r2SCAN meta-GGA gives Si segregated at the Σ9 (221)[1-10] symmetric tilt grain boundary in fcc Ir (0.89 nm² per solute atom) (remark: not checked against measurements) an E_seg^FS (substitutional site in bulk Ir → most stable site on either fracture surface, negative = bound) of -1.65 eV.